Within r2SCAN, the (0 0 1) face of TaRh (P4/nmm, tetragonal) (17.9-Å-thick slab) is found to have a DOS near EF (about ±0.2 eV) of 0.894 states/eV per atom.
The (1 0 0) face of Rh3In (I4/mmm, tetragonal) (3.9-Å-thick slab) was studied in r2SCAN+SOC, where its E_vac − EF equals 4.68 eV.
The (110) surface of TlPS3 (Immm) (20.5 Å film) was studied in PBEsol, where its E_vac − E_VBM equals 5.67 eV.
A sheet of WReS3Se (Cm) (3 layers) was studied in r2SCAN+D3(BJ), where its mean nearest-neighbor separation equals 2.403 Å, its thickness excluding van der Waals radii equals 15.98 Å and its mean interlayer distance equals 6.306 Å.
Within PBEsol, substitutional Ni on the Co site (Ni_Co) in Nb2Fe3Co (R-3m, rhombohedral) (1 in every 4 substituted) is found to have a DOS near EF (about ±0.4 eV) of 1.270 states/eV per atom, an electron spin polarization in an energy window around EF of 4.03 %, a total spin magnetic moment of the cell of 10.18 μ_B and a maximum local spin moment of 1.075 μ_B.
Neutral Cl on the Pd site (Cl_Pd) in PdSe6Cl2 (P21/c, monoclinic) (36-atom supercell) was studied in r2SCAN+rVV10, where its total spin magnetic moment of the cell equals 1 μ_B and its maximum local spin moment equals 0.166 μ_B.
Substitutional Ta on the W site (Ta_W) in WN2 (Fd-3m, cubic) (1 in every 8 substituted) was studied in TPSSh (remark: doubtful: the moment doesn't fit the electron count, so bands are partly filled on this k-mesh), where its theoretical maximum gap around the Fermi energy equals 1.180 eV, its theoretical E_LUMO − E_HOMO equals 0.000 eV, its total spin magnetic moment of the cell equals 0.501 μ_B and its maximum local spin moment equals 0.042 μ_B.
Within r2SCAN+D3(BJ)-ATM, the (1 0 0) face of AgAlO2 (Pna21, orthorhombic) (10.7-Å-thick slab) is found to have a specific surface energy of 1.43 J/m².
Within r2SCAN, Li3Hg2In3Se6S2 (P1) is found to have a bulk modulus B of 39 GPa.
A neutral Pb-site vacancy (V_Pb) (site 1 of 3) in Mg2Pb3S3Se2 (Cm, monoclinic) (30-atom supercell, referenced to the pure elements) was studied in HSE06 (remark: doubtful: it includes the strain energy of another functional's geometry), where its energy of formation equals 2.60 eV.
The (110) surface of LaAuCuGa2 (P4/nmm) (4.3 Å film) was studied in SOGGA (remark: doubtful: it includes the strain energy of another functional's geometry), where its specific surface energy equals 1.30 J/m².
Within HSE12, the (0 1 0) face of ordered Cd0.5Zn0.5O (Cmc21, orthorhombic) (12.6-Å-thick slab) is found to have a theoretical minimum direct band gap of 1.732 eV.
Substitutional Ba on the Fr site (Ba_Fr) in FrNa2Cu3P2 (R-3m, rhombohedral) (1 in every 4 substituted) was studied in HSE06, where its theoretical maximum gap around the Fermi energy equals 0.923 eV and its theoretical E_LUMO − E_HOMO equals 0.000 eV.
Ti5MnIr6 (Immm, orthorhombic) was studied in HSE06, where its DOS near EF (about ±0.4 eV) equals 0.329 states/eV per atom, its electron spin polarization in an energy window around EF equals 5.40 % and its maximum local spin moment equals 4.100 μ_B.
Within PBEsol, ordered In0.8Al0.2P0.2As0.8 (I-4m2, tetragonal) is found to have a ΔHf of -0.24 eV atom⁻¹.
Within r2SCAN, Ca2NiC2 (P-3m1, trigonal) is found to have a mean atomic volume of 17.1 Å³ per atom.
The (0001) surface of CmCl3 (P63/m) (8.2 Å film) was studied in HSE06 (remark: doubtful: it includes the strain energy of another functional's geometry), where its specific surface energy equals 0.28 J/m².
Within SevenNet-0 (machine-learned potential), a neutral Pb vacancy (next to 4 S and 2 Se) in Pb3Sn2SSe4 (I4/mmm) (30-atom cell, from the pure elements) is found to have an energy of formation of 1.11 eV.
Within PET-MAD-S 1.6 (machine-learned potential), the (0 1 0) face of VMo3 (Immm, orthorhombic) (8.7-Å-thick slab) is found to have a specific surface energy of 2.99 J/m².
Within MS-PBEl, TiTaWAl (P4mm, tetragonal) (remark: doubtful: it includes the strain energy of another functional's geometry) is found to have a ΔHf of -0.22 eV atom⁻¹.
Within r2SCAN, substitutional vanadium on the Ti site in ordered Zr0.5Ti0.5Fe (P4/mmm, tetragonal) (1 in every 8 substituted) is found to have a DOS near EF (about ±0.4 eV) of 0.671 states/eV per atom.
The (1 1 0) face of LaSb (P4/mmm, tetragonal) (8.8-Å-thick slab) was studied in r2SCAN, where its E_vac − EF equals 3.41 eV.
Within HISS, substitutional Sn on the Zn site (Sn_Zn) (site 1 of 2) in 4H-ZnS (25% Sn doping) is found to have a theoretical maximum gap around the Fermi energy of 1.331 eV and a theoretical E_LUMO − E_HOMO of 1.331 eV. As measured, undoped ZnS (4H, P63mc) has a band gap of 3.85 eV.
Au8In2Ge (Immm) was studied in r2SCAN, where its cell length a equals 4.094 Å, its lattice parameter b equals 8.603 Å, its lattice parameter c equals 11.92 Å, its density equals 14.85 g/cm³, its mean nearest-neighbor separation equals 2.833 Å and its min. internuclear distance equals 2.803 Å.
Within r2SCAN+D3(BJ)-ATM, the (0 1 0) face of Ti5Nb (Amm2, orthorhombic) (4.9-Å-thick slab) (remark: doubtful: it includes the strain energy of another functional's geometry) is found to have a specific surface energy of 2.13 J/m².
A neutral Ti-site vacancy (V_Ti) in Ti2WGe2 (P4/mbm, tetragonal) (30-atom supercell) was studied in PBEsol, where its DOS near EF (about ±0.4 eV) equals 0.486 states/eV per atom.
Within HSEsol, the (1 1 0) face of PbClBr (Pnma, orthorhombic) (5.9-Å-thick slab) is found to have an E_vac − E_VBM of 7.37 eV.
Within OFR2, substitutional Al on the Sn site (Al_Sn) in TiSnPt2Se8 (P3m1, trigonal) (1 in every 4 substituted) is found to have a DOS near EF (about ±0.4 eV) of 0.278 states/eV per atom.
Within PBEsol, substitutional La on the Ba site (La_Ba) in Ba2ThAg2Se5 (C2/m, monoclinic) (1 in every 6 substituted) (remark: doubtful) is found to have a total spin magnetic moment of the cell of 0.250 μ_B and a maximum local spin moment of 0.031 μ_B.
The (010) surface of TbSeO3Cl (Pnma) (3.5 Å film) was studied in PBEsol, where its maximum local spin moment equals 5.757 μ_B.
A neutral Se-site vacancy (V_Se) (site 1 of 2) in ordered WS0.5SeTe0.5 (P3m1, trigonal) (24-atom supercell, referenced to the pure elements) was studied in r2SCAN+rVV10 (remark: doubtful: it includes the strain energy of another functional's geometry), where its energy of formation equals 3.12 eV.
Within r2SCAN, a neutral Au-site vacancy (V_Au) in SrAuZn2Sn (I4mm, tetragonal) (25-atom supercell, referenced to the pure elements) is found to have an energy of formation of 1.49 eV.